First-principles data

## amorphous InGaZnO4 (cooled at 3 K/ps), In atom (bonded to 5 O; to 6 O without the defect; 2.51 Å from the defect) at interstitial H (charge -1; as a hydroxyl; nearest metals Ga at 2.2 Å, In at 2.5 Å, Zn at 2.6 Å, Ga at 2.7 Å and Ga at 2.8 Å)
r²SCAN results
remark: such values missed their lab check, which had only other elements; a learned potential made the glass; it may ionize in a larger cell; metals trap two of the electrons, and in HSE06 such forms are almost never as stable as charge +1; includes a lasting rearrangement of the glass
C_Q(¹¹⁵In): 246 MHz
quadrupole asymmetry parameter η: 0.67